Within DFT (PBEsol), a (10$\bar{1}$0)-oriented hexagonal Zr$_3$Ir$_2$PdAl$_3$ surface [P$\bar{6}$2m, #189] (film 6.2 angstroms in thickness) is found to have a computed energy band gap of 0.00 eV.
A freestanding sheet of monoclinic TiSnTaS$_6$ [Cm, #8] (2-layer) was studied in BEEF-vdW, where its computed energy band gap equals 0.00 eV.
Within HISS, Nb4BC7 [P-6m2] is found to have a computed energy band gap of 0.00 eV.
Within DFT (PBEsol), rhombohedral Hf$_2$NbMoC$_4$ [R3m, #160] is found to have a computed energy band gap of 0.00 eV.
orthorhombic TlCdBr$_3$ [Pnma, #62] was studied in DFT (r2SCAN), where its computed energy band gap equals 3.24 eV.
Within hybrid DFT (HSE06), a (100)-oriented tetragonal FePt$_2$Ga surface [I4/mmm, #139] (film 5.8 angstroms in thickness) is found to have a computed energy band gap of 0.00 eV.
A freestanding sheet of monoclinic HfZrS$_2$Se$_2$ [P2$_1$/m, #11] (2-layer) was studied in HSE06+D3 (remark: doubtful: the k-points may have missed a band edge, or a crossing of bands), where its computed energy band gap equals 1.44 eV.
A sheet of Ni2Se3S [C2/m] (1 layer) was studied in rVV10 (remark: doubtful: the gap is so narrow that the bands may be crossed or inverted), where its computed energy band gap equals 0.05 eV.
The (110) surface of Hf3ZrC4 [P4/mmm] (9.2 Å film) was studied in hybrid DFT (HSE06), where its computed energy band gap equals 0.00 eV.
tetragonal InGaAsSb [P4mm, #99] was studied in hybrid DFT (HSE06), where its computed energy band gap equals 0.00 eV.
Within HSE12, a (100)-oriented tetragonal SrLaNiO$_4$ surface [I4mm, #107] (film 3.8 angstroms in thickness) is found to have a computed energy band gap of 1.52 eV.
Within HSE03, a (110)-oriented tetragonal Sc$_5$RuPd$_4$ surface [P4/mmm, #123] (film 6.9 angstroms in thickness) is found to have a computed energy band gap of 0.00 eV.